Computed values

HfZrTi₂N₄ (space group I4/mmm), (100)-oriented surface, 8.8 Å slab; GGA-PBEsol; density of states within about 0.2 eV of the Fermi level: 0.484 states/eV per atom